Simulation summary

Ta [P42/mnm], Rh migration by the interstitial mechanism / RPBE on r2SCAN geometries (remark: not checked against measurements) / solution energy at the highest saddle (against bulk Rh) 2.90 eV